We ran r2SCAN+rVV10 on Cr2AlInSe6 (Cm) (magnetic moments reversed on every other (001) plane) and found that its highest spin moment of any atom is 3.165 Bohr magnetons and its total energy with respect to the ferromagnetically initialized calculation is 5.29 meV per Cr atom. We ran B1WC on PuBr3-type NdBr3 and found that its highest spin moment of any atom is 2.852 Bohr magnetons. We ran LDA+U on Na6CrFeSi2C2O14 (Pm) (+2.25% shear strain between [010] and [100]) (remark: not the ground state) and found that its highest spin moment of any atom is 4.212 Bohr magnetons. When MgVO3 (Cmcm) is calculated with mBJ, the highest spin moment of any atom is 0.922 Bohr magnetons. We ran TM on K3MnO4 (I-42m) and found that its highest spin moment of any atom is 1.581 Bohr magnetons. We ran r²SCAN on FePd3 (Pmmn) (UUDD spin arrangement) and found that its highest spin moment of any atom is 3.527 Bohr magnetons and its energy relative to the FM-initialized state is 121.9 meV per Fe atom. When FePd3 (AuCu3 type, Pm-3m) is measured, the ordered moment is 2.73 μB (for Fe, literature value, atomic order possibly incomplete). When MgMnF6 (P312) is calculated with PBEsol+SOC, the highest spin moment of any atom is 2.678 Bohr magnetons and the largest single-atom μ_orb (magnitude) is 0.024 Bohr magnetons. We ran PBEsol+SOC on Li2Ni2TeO6 (C2/m) (remark: not the ground state) and found that its highest spin moment of any atom is 1.510 Bohr magnetons and its largest single-atom μ_orb (magnitude) is 0.126 Bohr magnetons.